Simulation summary

At the r2SCAN+rVV10 shifted to the HSE06 gap level, C$_{12}$H$_{36}$AgBiI$_{12}$N$_4$ (space group P$\bar{1}$) shows a principal refractive index at 589 nm (34° from a) of 2.13, a refractive index at 589 nm in a direction 37° from the b axis of 2.21 and a 589 nm refractive index for polarization 48° off the c-axis of 2.25. At the r2SCAN+rVV10 shifted to the HSE06 gap level, C$_6$H$_7$N$_3$O$_2$ (space group P2$_1$/c) shows a principal refractive index at 589 nm (20° from a) of 1.86, an index of refraction for b-polarized light (589 nm) of 2.09 and a 589 nm refractive index for polarization 35° off the c-axis of 2.64. At the r2SCAN+rVV10 shifted to the HSE06 gap level, C$_{12}$H$_{20}$ (space group P$\bar{1}$) shows a principal refractive index at 589 nm (20° from a) of 1.65, a refractive index at 589 nm in a direction 19° from the b axis of 1.65 and a 589 nm refractive index for polarization 25° off the c-axis of 1.80. According to r2SCAN+rVV10 shifted to the HSE06 gap, NpIn$_2$KCl$_6$ (space group R3) has an ordinary refractive index at 589 nm of 1.86 and a refractive index n in the crystallographic c direction at λ = 589 nm of 1.87.